1. R3m-structured InGaZnO4 with 7.7×10²⁰ Ta atoms per cubic centimeter in place of 6.25% of its Ga atoms, crystal with Ga and Zn in separate layers, periodic array of neutral dopants, at the undoped r2SCAN lattice, no spin-orbit coupling: LAK on r2SCAN geometries (remark: the same calculation in HSE06 missed its lab check) calculated doping-induced band gap change between the host-like band edges 0.031 eV
2. 3C-SiC (F-43m) with Bi on 1.56% of the Si sites (7.6×10²⁰ cm⁻³), periodic array of neutral dopants, at the undoped r2SCAN lattice, no spin-orbit coupling: HSE06 on r2SCAN geometries (remark: this method missed its lab check) calculated doping-induced band gap change between the host-like band edges -0.020 eV
3. 2H-WS2:Nb (P63/mmc, [Nb] = 3.7×10²⁰ cm⁻³, 2% of W sites), bulk layered crystal, periodic array of neutral dopants, at the undoped r2SCAN+rVV10 lattice, no spin-orbit coupling: TASK on r2SCAN+rVV10 geometries (remark: the same calculation in HSE06 missed its lab check) calculated doping-induced band gap change between the host-like band edges -0.032 eV
4. Si3Ge (space group P-4m2) in which C replaces 2.08% of the Ge atoms (2.5×10²⁰ cm⁻³), ordered alloy, periodic array of neutral dopants, at the undoped r2SCAN lattice, no spin-orbit coupling: TASK on r2SCAN geometries (remark: the same calculation in HSE06 missed its lab check) calculated doping-induced band gap change between the host-like band edges 0.006 eV
5. P63mc phase of ZnO incorporating 2.6×10²¹ I atoms per cm³ in place of 6.25% of its O atoms, periodic array of neutral dopants, at the undoped r2SCAN lattice, no spin-orbit coupling: LAK on r2SCAN geometries (remark: the same calculation in HSE06 missed its lab check) calculated doping-induced band gap change between the host-like band edges -0.122 eV
6. P63mc phase of GaN incorporating 1.2×10²¹ S atoms per cm³ in place of 2.78% of its N atoms, periodic array of neutral dopants, at the undoped r2SCAN lattice, no spin-orbit coupling: LAK on r2SCAN geometries (remark: the same calculation in HSE06 missed its lab check) calculated doping-induced band gap change between the host-like band edges 0.026 eV
7. SiGe (F-43m) with Ga on 6.25% of the Ge sites (1.5×10²¹ cm⁻³), ordered alloy, periodic array of neutral dopants, at the undoped r2SCAN lattice, no spin-orbit coupling: LAK on r2SCAN geometries (remark: the same calculation in HSE06 missed its lab check) calculated doping-induced band gap change between the host-like band edges -0.076 eV
8. F-43m InAs with [Sn_In] = 1.1×10²¹ cm⁻³ (6.25% of In sites), periodic array of neutral dopants, at the undoped r2SCAN+rVV10 lattice, no spin-orbit coupling: TASK on r2SCAN geometries (remark: the same calculation in HSE06 missed its lab check) calculated doping-induced band gap change between the host-like band edges -0.135 eV
9. GaAs (F-43m) at a substitutional Bi doping level of 6.9×10²⁰ cm⁻³ (As-site dopant fraction x = 3.12%), periodic array of neutral dopants, at the undoped r2SCAN lattice, no spin-orbit coupling: TASK on r2SCAN geometries (remark: the same calculation in HSE06 missed its lab check) calculated doping-induced band gap change between the host-like band edges -0.093 eV
10. heavily silicon-doped germanium (Fd-3m, 3.12% of sites substituted, 1.4×10²¹ cm⁻³), periodic array of neutral dopants, at the undoped r2SCAN lattice, no spin-orbit coupling, conduction band edge taken at L: HSE06 on r2SCAN geometries (remark: this method missed its lab check; the band edge that is followed isn't the host's outermost in this method) calculated doping-induced band gap change between the host-like band edges 0.027 eV
11. F-43m InP with [Cd_In] = 1.2×10²¹ cm⁻³ (6.25% of In sites), periodic array of neutral dopants, at the undoped r2SCAN+rVV10 lattice, no spin-orbit coupling: r2SCAN (remark: the same calculation in HSE06 missed its lab check) calculated doping-induced band gap change between the host-like band edges -0.012 eV
12. SnO2:Hf (P42/mnm, 2.08% of Sn sites, [Hf] = 5.7×10²⁰ cm⁻³), periodic array of neutral dopants, at the undoped r2SCAN lattice, no spin-orbit coupling: LAK on r2SCAN geometries (remark: the same calculation in HSE06 missed its lab check) calculated doping-induced band gap change between the host-like band edges 0.074 eV
13. heavily bismuth-doped germanium (Fd-3m, 3.12% of sites substituted, 1.4×10²¹ cm⁻³), periodic array of neutral dopants, at the undoped r2SCAN lattice, no spin-orbit coupling, conduction band edge taken at L: r2SCAN (remark: the same calculation in HSE06 missed its lab check; the band edge that is followed isn't the host's outermost in this method) calculated doping-induced band gap change between the host-like band edges -0.056 eV
14. Te-doped 3C-SiC (F-43m) with 3.12% of the C sites substituted (1.5×10²¹ cm⁻³), periodic array of neutral dopants, at the undoped r2SCAN lattice, no spin-orbit coupling: LAK on r2SCAN geometries (remark: the same calculation in HSE06 missed its lab check) calculated doping-induced band gap change between the host-like band edges -0.373 eV
15. SiGe (F-43m) with Ga on 3.7% of the Ge sites (8.7×10²⁰ cm⁻³), ordered alloy, periodic array of neutral dopants, at the undoped r2SCAN lattice, no spin-orbit coupling: HSE06 on r2SCAN geometries (remark: this method missed its lab check) calculated doping-induced band gap change between the host-like band edges -0.098 eV
16. R3m InGaZnO4 with 25% of the Ga atoms replaced by Ge (3.1×10²¹ cm⁻³), crystal with Ga and Zn in separate layers, periodic array of neutral dopants, at the undoped r2SCAN lattice, no spin-orbit coupling: TASK on r2SCAN geometries (remark: the same calculation in HSE06 missed its lab check) calculated doping-induced band gap change between the host-like band edges -0.277 eV